DFT results

formula; space group; system; functional; remark; result
PdCrS4; P2/m; -; r2SCAN+rVV10; -; volume per atom 17.4 Å³/atom
C6H4S4; P21/c; under 1.5 GPa pressure; rVV10; doubtful; conduction-band effective mass 1.32 m_0
VSn2PtSe8; P3m1; -1.6% uniaxial deformation along [0001]; HSE; -; calculated band gap Eg 0.00 eV
SiGe8C; R3m; -; MACE-MPA-0 (machine-learned potential); -; "elastic stiffness coefficient c44 30.86 GPa; ν_VRH 0.282; empirically predicted hardness HV 5.287 GPa; aggregate compressional wave velocity VP 4.816 km/s; vt (polycrystal) 2.655 km/s; Debye temperature from elastic wave velocities 320.5 K"